First-principles data

[PBEsol] GeSiO4 [P2_12_12], (100) in-plane biaxial strain of -1.2%: unit-cell parameter a = 4.237 angstrom, cell length b = 4.589 angstrom, c lattice constant = 5.143 angstrom, ρ = 5.470 g cm⁻³, mean nearest-neighbour (NN) spacing = 1.799 angstrom, minimum first-shell coordination distance d_min of O = 1.771 angstrom
[HSE06+D3(BJ)] Be2HgCdTe4 [P3m1]: calculated band-gap energy = 1.47 eV
[r²SCAN] beta-Li2SO4 [P21/c], -2.25% uniaxial strain along [010], other dimensions held: calculated band-gap energy = 7.03 eV
[PBE+U] CuSeO4 [Cmcm]: largest local magnetic moment (spin contribution) = 0.726 μ_B; vs expt.: CuSeO4 (Pnma): ordered moment = 0.9 μB (for Cu, 7.2 K)
[r²SCAN] Hf8C3N3 [C2/m], C2/m chemical order, 67% hetero-pairs: ρ = 13.11 g cm⁻³, mean nearest-neighbour (NN) spacing = 2.237 angstrom, unit-cell parameter a = 10.27 angstrom, cell length b = 4.553 angstrom, c lattice constant = 9.114 angstrom, angle β between the conventional lattice vectors a and c = 116.4 degrees
[LDA] BiCa2Cl [P3m1]: lowest zone-center optical phonon frequency (negative if imaginary) = 83.41 cm^-1
[r²SCAN] AuNi3 [R-3m]: calculated band-gap energy = 0.00 eV
[PBEsol] SrFeCO2 [P4/mmm], +1.2% biaxial strain in the (100) plane: calculated band-gap energy = 0.00 eV
[revPBE] Nb3TiO8 [Immm], P = 8 GPa: cell volume per atom = 11.4 Å^3/atom
[PET-MAD-S 1.6 (machine-learned potential)] Ge3Sn2Te5 [C2/m]: lowest zone-center optical phonon frequency (negative if imaginary) = -89.15 cm^-1
[LDA] Sn2S3Se [P3m1], (0001) in-plane biaxial strain of -3.6% (remark: doubtful: the gap is so narrow that the bands may be crossed or inverted): calculated band-gap energy = 0.11 eV
[PET-MAD-S 1.6 (machine-learned potential)] SnGe2TiO8 [Cmm2] (remark: without LO-TO splitting): highest optical phonon frequency at Γ = 812 cm^-1
[MACE-MPA-0 (machine-learned potential)] Ni9NbTaTi [P4mm]: Voigt–Reuss–Hill shear modulus = 72.61 GPa, polycrystalline Young's modulus (Hill) = 193.4 GPa, elastic stiffness c11 = 280.1 GPa, elastic stiffness c12 = 150.1 GPa, elastic stiffness c13 = 151.5 GPa, elastic stiffness c33 = 258.1 GPa
[MACE-MPA-0 (machine-learned potential)] Pt2Pd2GeSi3 [Pm], +4.5% shear strain between [100] and [010]: E_strain = 5.917 meV/atom, stress in shear = 2.721 GPa
[RPBE] TaTiBa2O6 [P4/mmm]: near-Fermi-level density of states (DOS, window half-width ≈ 0.2 eV) = 0.247 states/eV per atom, spin polarisation in the vicinity of the Fermi level = 14.12 %, largest local magnetic moment (spin contribution) = 0.308 μ_B
[rigid-ion Morse (force field)] Zn3MgO4 [I-42m], (100) in-plane biaxial strain of +3%: lowest zone-center optical phonon frequency (negative if imaginary) = 156.2 cm^-1
[PET-MAD-S 1.6 (machine-learned potential)] TaNbN2 [P-6m2], at 6 GPa: cell volume per atom = 10.4 Å^3/atom
[rSCAN] Au4CuAgSn6 [P3m1]: near-Fermi-level density of states (DOS, window half-width ≈ 0.4 eV) = 0.320 states/eV per atom
[PBE] SrZrPt2Bi2 [R3m]: E_form = -0.76 eV per atom
[PBEsol] SnMg2GeN4 [Pc]: unit-cell parameter a = 5.330 angstrom, cell length b = 5.713 angstrom, c lattice constant = 8.582 angstrom, ρ = 4.791 g cm⁻³, mean nearest-neighbour (NN) spacing = 1.942 angstrom, angle β between the conventional lattice vectors a and c = 128.3 degrees
[rVV10] MoTaS4 [P-6m2]: near-Fermi-level density of states (DOS, window half-width ≈ 0.2 eV) = 0.427 states/eV per atom, Voigt–Reuss–Hill shear modulus = 29.76 GPa, polycrystalline Young's modulus (Hill) = 75.93 GPa, elastic stiffness c11 = 192.8 GPa, elastic stiffness c12 = 60.43 GPa, elastic stiffness c13 = 11.30 GPa
[PBE] TiZrBa2O6 [P4mm], initial symmetry P4mm: εs = 73.6
[PBE+D3(BJ)] Bi3SbSeTe5 [Pm], -2.4% [100] uniaxial strain, lateral dimensions fixed: mean nearest-neighbour (NN) spacing = 2.993 angstrom, minimum first-shell coordination distance d_min of Te = 2.957 angstrom, distance from tellurium to the furthest atom in its first coordination sphere = 3.271 angstrom
[PBE+D3(BJ)] Mo2Nb2SSe7 [P3m1], +1.6% [1-100] uniaxial strain, lateral dimensions fixed (remark: doubtful): near-Fermi-level density of states (DOS, window half-width ≈ 0.4 eV) = 0.383 states/eV per atom
[MACE-MPA-0 (machine-learned potential)] SrPbTi2O6 [P4mm], P4mm order with 33% unlike pairs: energy per atom referenced to the I4mm atomic arrangement = 9.499 meV/atom
[PBEsol] In2Se [I4/mmm]: near-Fermi-level density of states (DOS, window half-width ≈ 0.2 eV) = 0.205 states/eV per atom, average electron speed at the Fermi level = 5.686 10⁵ m/s
[PBE] Ni3Pt2Fe4Mn [Pm]: magnetic moment per atom = 1.70 Bohr magnetons per atom
[r²SCAN] VTiGe2 [Pmm2]: E_form = -0.28 eV per atom
[GFN1-xTB (tight binding)] WSSe, 2D form, isotropic in-plane strain of +2%: calculated minimum direct energy gap = 1.792 eV
[PBE+D3] rutile magnesium fluoride [P4_2/mnm], under uniaxial strain of -3% in the [100] direction: E_strain = 2.411 meV/atom, uniaxial tensile stress (negative in compression) = -2.038 GPa
[PBEsol] zinc-blende gallium arsenide, +2% biaxial (110) strain at constant perpendicular cell length: lowest zone-center optical phonon frequency (negative if imaginary) = 246.7 cm^-1
[PBE] Sn2InAg9 [P-6m2], (11-20) in-plane biaxial strain of -1.2%: near-Fermi-level density of states (DOS, window half-width ≈ 0.4 eV) = 0.320 states/eV per atom, E_strain = 0.029 meV/atom, average in-plane stress (σxx + σyy)/2 (tensile > 0) = -0.383 GPa